* LaIrSi (I41md), (112) surface: PET-MAD (on structures that it relaxed, not DFT) barrier to splitting gaseous N2 by a learned potential, which relaxed the structures 0.31 eV, barrier to splitting adsorbed N2 by a learned potential, which relaxed the structures 1.10 eV
* (10-11)-oriented hexagonal CaRu3Rh3P4 surface (P-6m2): PET-MAD (on structures that it relaxed, not DFT) barrier to splitting gaseous N2 by a learned potential, which relaxed the structures 1.93 eV, barrier to splitting adsorbed N2 by a learned potential, which relaxed the structures 3.44 eV